Simulation summary

MgO [Fm-3m], Ag on Mg's site, charge -1 by DFT-HSE06 -> Ag–O interatomic distance (6 closest O neighbours) 2.28 Å, Ag–O stretching force constant for the 6 nearest O neighbors 4.8 eV/Å²